DFT results

HSE06 predicts that Hg3 S6 Te2 Zn5 (P3m1) (ε = +1% along [0001], all other strain components zero) has a calculated direct gap E_g,dir of 0.544 eV, a strain energy per atom of 0.858 meV atom⁻¹ and a uniaxial stress (+ tensile, − compressive) of 1.134 GPa.

evGW0@r²SCAN gives chalcopyrite ZnSiAs₂ (I4̄2d) (under biaxial strain of -3.6% in the (110) plane) a calculated direct gap E_g,dir of 1.244 eV. As measured, unstrained ZnSiAs2 (chalcopyrite, I-42d) has a smallest direct gap of 2.13 eV (300 K, A transition, pseudodirect material).

HSE06 gives Cd1 Cl6 In1 Na1 (P312) a calculated direct gap E_g,dir of 4.968 eV.

TPSS gives Al1 O6 Sc1 Y2 (R3̄) (uniaxial strain ε = -1.6% along [0001]) a calculated direct gap E_g,dir of 4.436 eV.